SiGe5N8 [I-4, #82] | PBE0 | calculated minimum direct band gap: 4.466 eV
AlGa5N6 [P3m1] | DFT-HSE06 | calculated minimum direct band gap: 3.717 eV
Mg2SnBr6, 2D form, -0.8% biaxial strain in its plane | HSE03 | calculated minimum direct band gap: 3.858 eV
CaMg2Bi2 [P-3m1] | HSE06@PBE | calculated minimum direct band gap: 1.030 eV